| compound | case | theory | remark | result |
|---|---|---|---|---|
| Ru(0001) with one hcp-bound O atom per four top-layer Ru atoms (2×2 periodicity) | C atom (bonded to 3 H and N; C-N 1.42 Å; one of 2 alike) of intact adsorbed ZrCp(NMe2)3, surface concentration Γ = 0.99 nm⁻² | r2SCAN+rVV10 | - | shortest C–H bond 1.09 angstrom; longest C–H bond length 1.16 angstrom; Δz above the uppermost heavy atom of the adsorbate-free surface 1.6 angstrom |
| bare α-Al2O3(0001) | C atom (in C2H5; bonded to 2 H and C, and to Al of the surface) of reacted GaEt3 (split into C4H10Ga (on Al and O) and C2H5 (on Al)), coverage 0.73 per nm² | r2SCAN+rVV10 | other products may be lower | shortest C–H bond 1.09 angstrom; longest C–H bond length 1.10 angstrom; C–C bond length 1.54 angstrom; C(adsorbate)-Al(surface) bond distance 1.98 angstrom; Δz above the uppermost heavy atom of the adsorbate-free surface 2.5 angstrom |
| Mo(110) with half a monolayer of O adsorbed at three-fold hollows in a (2×1) pattern | C atom (in C6H18N3Ti; bonded to 3 H and N; one of 6 alike) of the adsorbed product of the step Ti(NMe2)4 → Ti(NMe2)3* + NMe2*, surface concentration Γ = 0.89 nm⁻² | r2SCAN+rVV10 | the product may have lower forms | shortest C–H bond 1.09 angstrom; longest C–H bond length 1.10 angstrom; bond distance R(C–N) 1.45 angstrom; Δz above the uppermost heavy atom of the adsorbate-free surface 2.5 angstrom |
| hydroxylated monoclinic HfO2(-111), with 2.3 terminal OH and 2.3 bridging OH per nm² | C atom (in C7H11HfN; bonded to 3 H and N; one of 2 alike) of the adsorbed product of the step O-H* + O-Hf(C5H5)(NMe2)2* → (O)2Hf(C5H5)(NMe2)* + HNMe2 (earlier: HfCp(NMe2)3 binds at O-H and loses NMe2 as HNMe2), coverage 0.76 per nm² | r2SCAN+rVV10 | the product may have lower forms | shortest C–H bond 1.09 angstrom; longest C–H bond length 1.10 angstrom; bond distance R(C–N) 1.47 angstrom; Δz above the uppermost heavy atom of the adsorbate-free surface 1.5 angstrom |